Simulation summary

| Crystal | System | Method | Remark | net per-cycle Mo growth at 100 °C [atoms/nm²] | net per-cycle Mo growth at 200 °C [atoms/nm²] | net per-cycle Mo growth at 300 °C [atoms/nm²] |
|---|---|---|---|---|---|---|
| MoCl4/N2H4 thermal ALD process for Mo on Mo(321) | doses: 10 Pa for 2 s then 100 Pa for 10 s, with 5 s purges | a mean-field microkinetic model on RPBE//rev-vdW-DF2 (worse than guessing on published processes) | this model missed its lab check; every site acts as a step edge in the model; saturation is unsure, as dense layers rebuild the surface; no growth of Mo; that may be false, as this functional puts deposition too far uphill | 0.00 | 0.00 | -0.10 |